Hf₂SnS₃Se₃ (P3m1), (0001) biaxial strain, ε = +1.5% by vdW-DF-C09 => calculated min. direct gap 1.256 eV
ordered Mg₀.₂₅Cd₀.₇₅Te (P3m1) by HSE06 hybrid DFT => calculated min. direct gap 1.837 eV
ordered Ga₀.₅Al₀.₅N (P3m1), (101̄0) biaxial strain, ε = +1.2% by DFT (PBEsol) => calculated min. direct gap 2.600 eV
strontium hexafluorotitanate (R3̄m), (0001) biaxial strain, ε = -1.5% by HSE06 hybrid DFT => calculated min. direct gap 6.666 eV
CsIn4Br5 (I4/m), on the lattice of CsIn4I5 by HISS+SOC => calculated min. direct gap 3.296 eV
Ag2PbBr4 (C2/m), +0.75% biaxial strain in the (010) plane by HSE06 hybrid DFT => calculated min. direct gap 3.632 eV
silicon diselenide (C222₁) by HSE06 hybrid DFT => calculated min. direct gap 2.907 eV
Ca3Al2O6 (I4/mmm) by DD-RSH-CAM => calculated min. direct gap 6.334 eV
LiScAlBiO₆ (R3), +3% strain along [11̄00], no Poisson relaxation by DFT-LDA => calculated min. direct gap 1.313 eV
MgBeZn₂Se₄ (R3m), cell parameters taken from MgBeZn₂S₄ by HSE06 hybrid DFT => calculated min. direct gap 3.553 eV
BaSrHgAs₂ (Cmc2₁) by DFT (PBEsol) => calculated min. direct gap 0.146 eV
CaBeSe₂ (Cm) by mBEEF => calculated min. direct gap 2.510 eV
Cd₇S₂Te₅ (R3m) by HSE06 hybrid DFT => calculated min. direct gap 0.970 eV
sodium zirconate (C2/c), cell parameters taken from Na₂TiO₃ by HSE06 hybrid DFT => calculated min. direct gap 5.592 eV
bismuth oxyselenide (I4/mmm), +1% strain applied along the [100] axis by DD-RSH-CAM => calculated min. direct gap 1.965 eV
ordered In₀.₂₅Ga₀.₅Al₀.₂₅Sb₀.₅As₀.₅ (Cm) by HSE06 hybrid DFT => calculated min. direct gap 0.842 eV, directionally averaged hole effective mass (harmonic mean) 0.119 m₀